Calculated properties

| Compound | System | Functional | Remark | Weight of the assigned motion in the band [%] |
|---|---|---|---|---|
| hydroxylated α-cristobalite SiO2(101) (single silanols, 4.9 OH/nm²) | band of the bend of OH bonded to Si (the higher in wavenumber of 2 such; one mode per cell) at the reacting site after the step Hf-O-H* + SiCl4 → Hf-O-SiCl3* + HCl (earlier: HfCl4 binds at O-H and loses Cl as HCl, then H2O replaces the grafted group's Cl with OH, releasing HCl (three times)), 1.6 nm² cell | r2SCAN+rVV10 | the product may have lower forms | 77 |